DFT results

| crystal | symmetry | theory | result |
|---|---|---|---|
| In2Pt2Ba | C2/c | r2SCAN | interband ε2 (0.5 eV) 51; interband ε2 (0.75 eV) 40; interband ε2 (1 eV) 28; interband ε2 (1.25 eV) 25; interband ε2 (1.5 eV) 22; interband ε2 (2 eV) 12 |
| CaHf3N4 | P63/mmc | r2SCAN | interband ε2 (3 eV) 1.9; interband ε2 (5 eV) 4.2 |
| Ga3AgMg2 | Pmm2 | r2SCAN | interband ε2 (3 eV) 10; interband ε2 (5 eV) 2.8 |
| Pt5Zr | Cmmm | r2SCAN | interband ε2 (3 eV) 19; interband ε2 (5 eV) 9.7 |
| Ni2Mg5Y4 | P2/m | r2SCAN | interband ε2 (3 eV) 9.5; interband ε2 (5 eV) 4.2 |
| Al2RhCr | Fm-3m | r2SCAN | interband ε2 (3 eV) 11; interband ε2 (5 eV) 8.6 |
| ZnCrV2 | P4/mmm | r2SCAN | interband ε2 (0.5 eV) 47; interband ε2 (0.75 eV) 54; interband ε2 (1 eV) 47; interband ε2 (1.25 eV) 40; interband ε2 (1.5 eV) 35; interband ε2 (2 eV) 39 |
| RuCuSn4 | I4/mcm | r2SCAN | interband ε2 (3 eV) 23; interband ε2 (5 eV) 11 |
| Mg2InGa | P4/mmm | r2SCAN | interband ε2 (0.5 eV) 22; interband ε2 (0.75 eV) 7.9; interband ε2 (1 eV) 40; interband ε2 (1.25 eV) 24; interband ε2 (1.5 eV) 11; interband ε2 (2 eV) 27 |
| Pd2MnTi | I4/mmm | r2SCAN | interband ε2 (0.5 eV) 75; interband ε2 (0.75 eV) 54; interband ε2 (1 eV) 41; interband ε2 (1.25 eV) 40; interband ε2 (1.5 eV) 26; interband ε2 (2 eV) 21 |
| Nb2Ru5SnB2 | P4/mbm | r2SCAN | interband ε2 (0.5 eV) 34; interband ε2 (0.75 eV) 7.2; interband ε2 (1 eV) 12; interband ε2 (1.25 eV) 22; interband ε2 (1.5 eV) 27; interband ε2 (2 eV) 29 |
| Sc6GeAs2S3 | C2/m | r2SCAN | interband ε2 (0.5 eV) 2.6; interband ε2 (0.75 eV) 3.1; interband ε2 (1 eV) 4.3; interband ε2 (1.25 eV) 5.6; interband ε2 (1.5 eV) 6.7; interband ε2 (2 eV) 9.7 |
| AuCuSr3 | C2/m | r2SCAN | interband ε2 (0.5 eV) 71; interband ε2 (0.75 eV) 44; interband ε2 (1 eV) 29; interband ε2 (1.25 eV) 20; interband ε2 (1.5 eV) 15; interband ε2 (2 eV) 7.6 |
| Ga2IrRh | P4/mmm | r2SCAN | interband ε2 (3 eV) 13; interband ε2 (5 eV) 5.4 |
| GaRuFe2 | F-43m | r2SCAN | interband ε2 (3 eV) 20; interband ε2 (5 eV) 7.8 |
| Ni5Al2 | Cccm | r2SCAN | interband ε2 (0.5 eV) 105; interband ε2 (0.75 eV) 62; interband ε2 (1 eV) 46; interband ε2 (1.25 eV) 38; interband ε2 (1.5 eV) 31; interband ε2 (2 eV) 19 |